Simulation summary

monoclinic AgGaOS in P2_1/c
functional: hybrid DFT (HSE06)
valence-band Nv*K* at the HSE06 level: 7.8
HSE06 hole effective mass along the lightest direction: 0.97 mₑ
largest principal hole effective mass (HSE06): 7.57 mₑ
minimum vertical separation between the two highest valence bands near the VBM (HSE06): 0.02 eV
assured hole Fermi surface complexity factor (HSE06): 7.8
assured DOS mass md* for holes from HSE06: 5.08 mₑ

cubic Ag3Sn5P6 in I-43m
functional: hybrid DFT (HSE06)
calculated smallest valence-to-conduction band separation at the same k-point: 1.02 eV

tetragonal Ta2VRe2(103) surface in P4/mmm
functional: DFT (r2SCAN)
surface energy σ: 3.57 J m⁻²

trigonal Na2LuIn3Te6 in P-3m1
functional: r2SCAN+rVV10
modulus of rigidity (G): 22 GPa
E: 56 GPa

monoclinic Mg5ZnSb4 in Pm
functional: perturbation theory (r2SCAN)
electronic dielectric constant supplied to AMSET: 13.1

Zn2BeSe3 in Cmc21
functional: DFT (r2SCAN)
ε∞ (r2SCAN): 6.07

orthorhombic CsScBr4 in Pnma
functional: hybrid DFT (HSE06)
calculated smallest valence-to-conduction band separation at the same k-point: 5.37 eV
calculated electronic band gap Eg with SOC included: 5.27 eV
mass density: 3.11 g/cc
formation energy with respect to competing phases: 74 meV atom⁻¹

BeNb2SiO8 in I-4m2
functional: hybrid DFT (HSE06)
net magnetization: 0.00 μ_B/atom

monoclinic Ag2In2Te3S in C2
functional: r2SCAN+rVV10 with independent particles and HSE06's gap
polarization anisotropy of the absorption onset: 0.18 eV
high-frequency dielectric constant ε∞ in the independent-particle approximation: 8.44
theoretical maximum solar cell efficiency for a film 500 nm thick: 29.2 %
α at λ = 589 nm: 8.35 per μm

TaNbO5 in P-1
functional: DFT (r2SCAN)
net magnetization: 0.00 μ_B/atom

tetragonal Ca4TlPb3 in P4/mmm
functional: r2SCAN, for the best-conducting or the mean polarisation
remark: above a zero of ε1 at 2.90 eV that is too damped to count
energy of the first plasmon for the polarisation of highest conductivity or averaged over polarisations: 11.54 eV

monoclinic Cu2Sc2Ge4O13 in P2_1/m
functional: r2SCAN+U
mass density: 4.52 g/cc
formation energy with respect to competing phases: 8 meV atom⁻¹